Crystal & Method & Remark & Reaction energy at infinite separation of the adsorbed species [eV] \\
\hline
Rh(211): Rh(CH3C(O)CHC(CH2)O)(CO)2* -> Rh(CO)2* + CH3C(O)CHC(CH2)O* & rev-vdW-DF2 & this method puts whole depositions too far uphill & -0.23 \\